Simulation summary

Calculations on orthorhombic ordered Sr1.5Ca0.5ZnN2 in #38 with r²SCAN (remark: doubtful: it includes the strain energy of another functional's geometry) yield an enthalpy of formation of -0.8 eV per atom.
With r²SCAN+D3(BJ), we obtain for the (110) half-Heusler LuAuSn surface (7.0 Å thick film) (remark: doubtful: it includes the strain energy of another functional's geometry) a surface energy of 1.6 J/m².
Calculations on the (11-20) surface of Sn2Si3C4Ge in P3m1 (3.4 Å film) with PET-OMAD-S (machine-learned potential) yield a surface energy of 1.1 J/m².
Calculations on the (100) tetragonal Ir1 O2 surface in #136 (13.5 Å thick film) with optB86b-vdW yield an electronic density of states near the Fermi level (within about 0.2 eV) of 0.717 states/eV per atom.